First-principles data

formula & system & method & remark & result \\
\hline
a Ge vacancy near the interface of pseudomorphic Si0.5Ge0.5 on Si(001) & 3.5 Å into the Si0.5Ge0.5 from interface 1, at a site bonded to 2 Ge + 2 Si & DFT-HSE06 & one site in one model & net spin polarization N↑ − N↓ in charge state -2 0.00 μ_B; d_min(Si–Si) across the vacancy, q = -2 2.63 Å \\
a C dangling bond (backed by three Si) with added Cl near the interface of SiO2 on the polar faces of 4H-SiC & 1.0 Å into the 4H-SiC from interface 2, the C face, (000-1), of 4H-SiC against SiO2 & DFT-HSE06 & one site in one model & net spin polarization N↑ − N↓ in charge state 0 0.00 μ_B; shortest bond length of the Cl atom, to C, charge state 0 1.773 Å; IAO charge on the chlorine atom (q = 0) 0.03 e \\
O vacancy with added N near the interface of monoclinic HfO2(001) on amorphous SiO2 & d = 0.2 Å from interface 1 into m-HfO₂ & DFT-HSE06 & one site in one model & net spin polarization N↑ − N↓ in charge state 0 1 μ_B; shortest bond length of the N atom, to Si, charge state 0 1.725 Å; IAO charge on the nitrogen atom (q = 0) -0.74 e; largest Hirshfeld-projected spin on any one atom, an N atom, charge state 0 0.75 μ_B \\
In on Al's site near the interface of amorphous Al2O3 on amorphous InGaZn4O7 & 0.2 Å into the amorphous InGaZn4O7 from interface 1, at a site bonded to 5 O & DFT-HSE06 & one site in one model & net spin polarization N↑ − N↓ in charge state 0 0.00 μ_B; shortest bond length of the In atom, to O, charge state 0 1.998 Å; IAO charge on the indium atom (q = 0) 1.21 e \\
an N vacancy near the interface of SiO2 on Si3N4 & 1.1 Å into the amorphous Si3N4 from interface 2, at a site bonded to 3 Si & DFT-HSE06 & one site in one model; the defect moves or rebonds away from this site & net spin polarization N↑ − N↓ in charge state -1 0.00 μ_B; d_min(Si–Si) across the vacancy, q = -1 2.75 Å \\
Sb on Ge's site in free-standing monolayer GeSe (puckered) & - & DFT-HSE06 & such sites, shapes and spins missed their lab check & total spin magnetisation (q = -1) 0.0 μ_B; nearest-neighbour Sb–Se distance in charge state -1 2.62 Å; Bader (QTAIM) charge of the Sb atom, q = -1 0.53 e; total spin magnetisation (q = -2) 1 μ_B; nearest-neighbour Sb–Se distance in charge state -2 2.66 Å; Bader (QTAIM) charge of the Sb atom, q = -2 0.28 e \\
hydrogen interstitial near the heterointerface of an amorphous ZrO₂ film on amorphous SiO₂ & amorphous ZrO₂ layer, 4.6 Å away from interface 1, bonded to 1 oxygen when the charge is +1 and to 3 zirconium when it is -1 & DFT-HSE06 & one site in one model; the H stays a proton, with its electrons on the stack's own atoms & net spin polarization N↑ − N↓ in charge state 0 1 μ_B; shortest bond length of the H atom, to O, charge state 0 0.962 Å; IAO charge on the hydrogen atom (q = 0) 0.40 e; largest Hirshfeld-projected spin on any one atom, an Zr atom, charge state 0 0.38 μ_B \\
hydrogen interstitial near the heterointerface of an amorphous Hf₀.₅Zr₀.₅O₂ film on amorphous SiO₂ & 4.5 Å deep in the amorphous Hf₀.₅Zr₀.₅O₂ measured from interface #1, number of bonds: 1 to O for charge +2 e, 1 to Hf and 1 to Zr for charge -2 e & DFT-HSE06 & one site in one model & net spin polarization N↑ − N↓ in charge state +2 1 μ_B; shortest bond length of the H atom, to O, charge state +2 0.974 Å; IAO charge on the hydrogen atom (q = +2) 0.40 e; largest Hirshfeld-projected spin on any one atom, an O atom, charge state +2 0.68 μ_B \\
N dangling bond (backed by three Si) with added H near the interface of Si3N4 on Si(111) & 5.1 Å into the a-Si₃N₄ from interface 1 & DFT-HSE06 & one site in one model & net spin polarization N↑ − N↓ in charge state 0 0.00 μ_B \\
S_ad on free-standing ML 2H-WS₂ at 2% tensile biaxial strain & - & DFT-HSE06 & such sites, shapes and spins missed their lab check & total spin magnetisation (q = 0) 0.0 μ_B \\
V_O near the HfSiO₄/Si(001) interface & lower Si(001) face, interface 2 with a-HfSiO₄, site 5.7 Å into the HfSiO₄, bonded to 2 Si & DFT-HSE06 & one site in one model & net spin polarization N↑ − N↓ in charge state +2 0.00 μ_B; d_min(Si–Si) across the vacancy, q = +2 3.85 Å \\
an O vacancy with added N near the interface of amorphous Al2O3 on amorphous InGa3Zn2O8 & 0.4 Å into the amorphous Al2O3 from interface 2 & DFT-HSE06 & one site in one model & net spin polarization N↑ − N↓ in charge state 0 1 μ_B; shortest bond length of the N atom, to Al, charge state 0 1.851 Å; IAO charge on the nitrogen atom (q = 0) -0.74 e; largest Hirshfeld-projected spin on any one atom, an N atom, charge state 0 0.67 μ_B \\
substitutional Ni on the Se site in freestanding 1T-PtSe₂ monolayer & - & DFT-HSE06 & such sites, shapes and spins missed their lab check & total spin magnetisation (q = +1) 1 μ_B; nearest-neighbour Ni–Pt distance in charge state 0 2.45 Å; Bader (QTAIM) charge of the Ni atom, q = 0 0.49 e; total spin magnetisation (q = -1) 1 μ_B; nearest-neighbour Ni–Pt distance in charge state -1 2.43 Å; Bader (QTAIM) charge of the Ni atom, q = -1 0.55 e \\
As dangling bond (backed by one As, one Ga and one In) with added H near the interface of Al2O3 on As-terminated In0.5Ga0.5As(001) & 1.3 Å inside In₀.₅Ga₀.₅As from interface 2, where its bottom As-terminated (001) surface meets Al₂O₃ & DFT-HSE06 & one site in one model & net spin polarization N↑ − N↓ in charge state 0 0.00 μ_B \\
vacant O site with 2 N occupying 2 adjacent O sites, near the amorphous HfO₂/amorphous In₂O₃ interface & 0.0 Å into the a-HfO₂ from interface 1 & DFT-HSE06 & one site in one model; the defect moves or rebonds away from this site & net spin polarization N↑ − N↓ in charge state 0 0.00 μ_B \\
C on Se's site beside a vacancy of Se in the same plane in free-standing monolayer 2H-WSe2 & - & DFT-HSE06 & such sites, shapes and spins missed their lab check & total spin magnetisation (q = +1) 1 μ_B; nearest-neighbour C–W distance in charge state +1 1.99 Å; Bader (QTAIM) charge of the C atom, q = +1 -1.08 e; total spin magnetisation (q = 0) 0.0 μ_B; nearest-neighbour C–W distance in charge state 0 2.03 Å; Bader (QTAIM) charge of the C atom, q = 0 -1.08 e \\